compound, symmetry, system, experiment, method, remark, result
Mg3HfNi4 (110) surface, #123, 10.9 Å slab, -, HSE06, doubtful: it includes the strain energy of another functional's geometry, surface energy 1.4 J/m2
BaCaZnTe3, Cmcm, "neutral Te vacancy (6-fold site), 36-atom cell", -, HSE06, -, mean outward shift of the defect site's first shell of neighbours -0.145 Å; largest shift of a host atom 0.926 Å
Pt2Bi3Te, P-3, "Pd substituting for Pt (next to 6 Bi), 1 in 12", -, vdW-DF3-opt1, doubtful, density of states within about 0.4 eV of the Fermi level 0.467 states/eV per atom
ZrNi2Si2, #139, "tin replacing nickel, 1 out of 10", -, HSE06, -, substitution energy 2.9 eV
Sr3HfFe2O9, P-3m1, -, -, HSE06, -, largest spin moment on one atom 3.685 μB
VH4O2I2, #12, -, -, DD-r2SCANH, -, magnetic moment 0.3 μB/atom
ordered Zr2CTe0.5Se0.5 (11-20) surface, #187, 3.5 Å slab, -, HSE06, doubtful: it includes the strain energy of another functional's geometry, surface energy 1.4 J/m2
CaPtAl, -, "film with its surfaces parallel to the (10-10) planes, ca. 12 Å thick, in the ordered crystal's own setting, outermost Ca sites occupied by Mg", -, N12, -, work function 3.5 eV
PtAu5 (010) surface, #65, 11.9 Å slab, -, r2SCAN+SOC, -, surface energy 1.2 J/m2
wurtzite CdSe, P63mc, "(10-10) surface, 7.5 Å film", "CdSe (wurtzite, P63mc): electron affinity = 4.95 eV (300 K)", r2SCAN+D4, -, electron affinity 4.2 eV
Cu2InBS4, #82, "arsenic replacing sulfur, 1 out of 20", -, r2SCAN, -, lattice constant a 5.237 Å; lattice constant c 10.28 Å; mean distance from the doped site to its nearest neighbour 2.068 Å; change in volume per atom 0.887 %
CsCl-type uranium arsenide, -, -, "UAs (Fm-3m): band gap = 0 eV (a metal, no gap)", MS1, -, calculated band gap 0.0 eV
SrAs, P-6m2, "(11-20) surface, 12.0 Å film", -, PBEsol, -, work function 2.7 eV
TiRuIrAl, -, "film with its surfaces parallel to the (110) planes, thickness ≈ 11 Å, Ga substituted for the outermost Al", -, SG4, -, density of states within about 0.2 eV of the Fermi level 0.489 states/eV per atom
Cu3Au-type Ni3Sn, -, "tungsten replacing tin, 1 out of 8", -, rev-vdW-DF2, doubtful: it includes the strain energy of another functional's geometry, substitution energy -0.6 eV
Cu8In, #139, -, -, HISS, -, density of states within about 0.4 eV of the Fermi level 0.227 states/eV per atom
AlB3P2As2, #156, -, -, MACE-MPA-0 (machine-learned potential), doubtful: it relaxed to a cell whose proportions differ from the given one's by over 8%, lowest optical phonon at the zone centre (negative if imaginary) 60.31 cm⁻¹
Mg3Y3PtGa2, #157, -, -, r2SCAN+SOC, -, density of states within about 0.4 eV of the Fermi level 0.669 states/eV per atom
Mg2V2O7 (magnesium pyrovanadate), #15, "neutral vacant oxygen site (site 3 of 4), calculated in a cell of 44 atoms", -, HSE06, doubtful: the result may have an error that comes from the set-up or the analysis, largest spin moment on one atom 1.161 μB
Sr2PtZn (010) surface, #11, 8.8 Å slab, -, HSE06, -, calculated band gap 0.0 eV
Sn2Mo2S7Te, Cm, -, -, r2SCAN, -, density of states within about 0.4 eV of the Fermi level 0.377 states/eV per atom
MoIr3, #194, -, -, PBEsol+DMFT, -, largest lasting moment of a d shell in the paramagnet 0.065 μB; largest instantaneous moment of a d shell 1.758 μB
TiV4Cr, #12, -, -, HSE06, -, calculated band gap 0.0 eV
RbNa2AcI6, #146, -, -, r2SCAN, -, lattice constant a 8.362 Å; lattice constant c 22.70 Å
RbAlSbH, R3m, "(11-20) surface, 8.7 Å film", -, sX-LDA, -, calculated band gap 1.4 eV
ScFeIn5, #47, "ruthenium replacing iron, 1 out of 4", -, r2SCAN, -, density of states within about 0.4 eV of the Fermi level 0.416 states/eV per atom; spin polarisation near the Fermi level -6.56 %; net spin moment of the cell 1.25 μB; largest spin moment on one atom 2.590 μB
GdMnGe2O7, #67, "neutral argon in an interstitial position, calculated in a cell of 44 atoms", -, HSE06, -, calculated widest gap near the Fermi level 3.515 eV; calculated gap between filled and empty levels 3.515 eV; net spin moment of the cell 44 μB; largest spin moment on one atom 6.932 μB
La2FeSnO6, #148, "yttrium replacing lanthanum, 1 out of 6", -, HSE06, not the ground state, substitution energy 0.1 eV
AgCd2AlS4, Ama2, -, -, HSE06, -, formation energy -0.8 eV/atom
LaRh6Ge4, #187, "neutral nitrogen in an interstitial position, calculated in a cell of 33 atoms", -, PBEsol, -, density of states within about 0.4 eV of the Fermi level 0.424 states/eV per atom
CsYMnBr6, P312, "(11-20) surface, 3.5 Å film", -, PBEsol, -, ionization potential 5.5 eV
L12 TiCo3, -, "antimony replacing cobalt, 1 out of 24", -, SOGGA11, doubtful, density of states within about 0.4 eV of the Fermi level 1.291 states/eV per atom; spin polarisation near the Fermi level -5.59 %; net spin moment of the cell 1.907 μB; largest spin moment on one atom 0.256 μB